Calculated properties

Within HISS, Ba5 Ca1 (space group P4/mmm, No. 123) is found to have a mean atomic volume of 64.1 A^3/atom.

Within r2SCAN, O4 Se1 Sr1 (space group I4₁/a, No. 88) (-1.5% equibiaxial strain in (001)) (remark: without LO-TO splitting) is found to have a highest optical phonon frequency at Γ of 886 cm⁻¹.

Within HSE06, Hg2 S1 Se4 Te1 Zn4 (space group Cm, No. 8) is found to have a calculated min. direct gap of 0.703 eV.

Ag1 Ba1 Bi1 S3 (space group P2₁/m, No. 11) was studied in HSE06, where its mean atomic volume equals 26.4 A^3/atom.

Within vdW-DF3-opt1, Al1 Ge1 La1 (space group P6̄m2, No. 187) is found to have a formation energy from the elements of -0.73 eV/atom.

Br6 Ge1 Pb1 Tl2 (space group R3, No. 146) was studied in r2SCAN, where its electron effective mass equals 0.43 m_0.

In2 S3 Sb2 Se3 (space group R3m, No. 160) was studied in DSH, where its calculated band gap equals 1.28 eV.

Within GW (G0W0 from r2SCAN), Ba2 O1 P2 Sr2 (space group I4/mmm, No. 139) is found to have a calculated band gap of 1.49 eV.

Within vdW-DF-cx, C1 N1 V1 W1 (space group R3̄m, No. 166) (remark: doubtful: it includes the strain energy of another functional's geometry) is found to have a formation energy from the elements of -0.41 eV/atom.

Cl1 O6 Pt1 Rb1 (space group P312, No. 149) (uniaxial strain ε = -1% along [0001]) was studied in HSE06, where its calculated band gap equals 3.30 eV.

Sr3Sc2O5Te (space group P4/mmm) was studied in N12, where its single-crystal elastic constant C33 equals 99.92 GPa, its single-crystal elastic constant C44 equals 31.34 GPa, its ν_VRH equals 0.284, its longitudinal sound speed in the polycrystalline material equals 5.327 km/s, its transverse wave speed c_T in a polycrystalline solid equals 2.927 km/s and its Debye temperature from elastic constants equals 378.4 K.

Within HISS, Ca1 Sn1 Te2 (space group P4/mmm, No. 123) is found to have an electron effective mass of 0.11 m_0.

Ag2 Hf1 Zn3 (space group P4/mmm, No. 123) (constrained to the Mg₂HfZn₃ lattice) was studied in MS1, where its density of electronic states g(E) within roughly 0.2 eV on either side of the Fermi level equals 0.425 states/eV per atom.

Within PBEsol, Mg2ZnCdPt2O8 (space group Imm2) (-1% uniaxial strain along [010]) is found to have a lowest optical phonon frequency at Γ (imaginary shown as negative) of 107.3 cm⁻¹.

Within HSE06, Ba1 Ca1 Cu4 Si4 (space group Cmmm, No. 65) is found to have a mean atomic volume of 17.7 A^3/atom.

Within PBEsol, As1 B6 P2 Sb3 (space group P3m1, No. 156) is found to have a mean atomic volume of 14.9 A^3/atom.

chalcopyrite CuBS₂ was studied in PBEsol, where its static ε_r equals 9.7.

Within HSE06, As1 Ga1 In3 P3 (space group Pm, No. 6) (-0.75% equibiaxial strain in (001)) is found to have a calculated min. direct gap of 1.220 eV, a ΔE vs. the undeformed cell of 1.243 meV/atom and an average in-plane normal stress (+ tensile, − compressive) of -1.071 GPa.

Ga1 Pd3 (space group Pm3̄m, No. 221) was studied in HSE06, where its calculated band gap equals 0.00 eV.

Mo1 S2 Se2 Ti1 (space group P6̄m2, No. 187) was studied in vdW-DF3-opt2, where its mean atomic volume equals 19.5 A^3/atom.

Within PBEsol, Ge2 Mg3 O8 Zn1 (space group R3̄m, No. 166) is found to have an electron effective mass of 0.29 m_0.

Within r2SCAN, Mg1 S1 Se2 Zn2 (space group Immm, No. 71) is found to have a directional harmonic mean hole mass ⟨1/m_h*⟩⁻¹ of 0.460 m_0.

Ga2 Mg1 Se2 Te2 (space group C2, No. 5) (+1% equibiaxial strain in (100)) was studied in r2SCAN, where its mean atomic volume equals 29.4 A^3/atom.

Within r2SCAN, Ge3 Sn1 (space group R3m, No. 160) is found to have a formation energy from the elements of 0.05 eV/atom.

Within PBEsol, Cd1 Mg1 Sc8 Zr2 (space group I4/mmm, No. 139) (+1.6% equibiaxial strain in (110)) is found to have a density of electronic states g(E) within roughly 0.4 eV on either side of the Fermi level of 1.429 states/eV per atom, a ΔE vs. the undeformed cell of 4.906 meV/atom and an average in-plane normal stress (+ tensile, − compressive) of 2.021 GPa.

Al5 Co2 Ru3 (space group P4/mmm, No. 123) was studied in optB88-vdW, where its mean atomic volume equals 12.8 A^3/atom.

Within PBEsol, In5P3AsSb (space group Cm) is found to have a lowest optical phonon frequency at Γ (imaginary shown as negative) of 39.62 cm⁻¹.

Hf3 N4 V1 (space group Pmmm, No. 47) was studied in PBEsol+DMFT, where its calculated band gap equals 0.00 eV.

BaSc3Al8 (space group P3m1) was studied in PBEsol, where its single-crystal elastic constant C33 equals 87.85 GPa, its single-crystal elastic constant C44 equals 49.74 GPa, its ν_VRH equals 0.252, its longitudinal sound speed in the polycrystalline material equals 6.086 km/s, its transverse wave speed c_T in a polycrystalline solid equals 3.505 km/s and its Debye temperature from elastic constants equals 430.9 K.

Pt5AgP (space group P4/mmm) was studied in OFR2, where its mean atomic volume equals 15.3 A^3/atom.

V3Te2 (space group I4/mmm) was studied in LDA, where its incompressibility equals 63 GPa.

Within PBEsol+D3, Cl1 I1 O2 Tl2 (space group Pmm2, No. 25) (+3.6% equibiaxial strain in (001)) is found to have a calculated band gap of 0.00 eV.